{"formula": "gaseous MoF3(NH2)", "case": "name: amidotrifluoromolybdenum", "xc": "ωB97M-V//ωB97X-D3(BJ)", "spin multiplicity of the ground state": 3}
{"formula": "gaseous PtCl2(tmeda)", "case": "tmeda: tetramethylethylenediamine", "xc": "ωB97M-V//PBE0-D3(BJ)", "ground-state spin multiplicity": 1}
{"formula": "gaseous CoEt(CO)3⁺", "case": "cation of: tricarbonyl(ethyl)cobalt", "xc": "ωB97M-V//ωB97X-D3(BJ)", "spin multiplicity of the ground state": 2}
{"formula": "gaseous RuOI⁺", "case": "cation of: iodooxoruthenium", "xc": "ωB97M-V//ωB97X-D3(BJ)", "remark": "a ground state's spin is unsure; spin-contaminated", "spin multiplicity of the ground state": 1}
{"formula": "gaseous Ru(Me-amd)(CO)⁻", "case": "anion of: carbonyl(N,N'-dimethylacetamidinato)ruthenium", "xc": "ωB97M-V//ωB97X-D3(BJ)", "spin multiplicity of the ground state": 3}
{"formula": "gaseous TiCpBr⁻", "case": "anion of: bromo(cyclopentadienyl)titanium", "xc": "ωB97M-V//ωB97X-D3(BJ)", "remark": "a ground state's spin is unsure", "spin multiplicity of the ground state": 4}
{"formula": "gaseous Nb(NH2)2⁺", "case": "cation of: diamidoniobium", "xc": "ωB97M-V//ωB97X-D3(BJ)", "spin multiplicity of the ground state": 3}
{"formula": "gaseous GeCl(OEt)", "case": "name: chloro(ethoxo)germanium", "xc": "ωB97M-V//ωB97X-D3(BJ)", "spin multiplicity of the ground state": 1}
{"formula": "gaseous OsO2Cl2⁻", "case": "anion of: dichlorodioxoosmium", "xc": "ωB97M-V//ωB97X-D3(BJ)", "spin multiplicity of the ground state": 2}
{"formula": "gaseous Cu(allyl)2⁻", "case": "rearranged, anion of: bis(allyl)copper", "xc": "ωB97M-V//ωB97X-D3(BJ)", "spin multiplicity of the ground state": 1}
{"formula": "gaseous [Mo(OH)5]2", "xc": "ωB97M-V//PBE0-D3(BJ)", "remark": "a ground state's spin is unsure", "ground-state spin multiplicity": 3}
{"formula": "gaseous IrO2(OH)⁺", "case": "cation of: hydroxodioxoiridium", "xc": "ωB97M-V//ωB97X-D3(BJ)", "spin multiplicity of the ground state": 2}
{"formula": "gaseous SnEt3", "xc": "ωB97M-V//PBE0-D3(BJ)", "ground-state spin multiplicity": 2}
{"formula": "gaseous Ga(allyl)Me⁻", "case": "anion of: (allyl)(methyl)gallium", "xc": "ωB97M-V//ωB97X-D3(BJ)", "spin multiplicity of the ground state": 1}
{"formula": "gaseous Mo(PMe3)2⁻", "case": "anion of: bis(trimethylphosphine)molybdenum", "xc": "ωB97M-V//ωB97X-D3(BJ)", "remark": "a ground state's spin is unsure; more diffuse functions might bind the anion more; the ion is at best metastable", "spin multiplicity of the ground state": 6}
{"formula": "gaseous Fe(PF3)⁻", "case": "anion of: (trifluorophosphine)iron", "xc": "ωB97M-V//ωB97X-D3(BJ)", "spin multiplicity of the ground state": 4}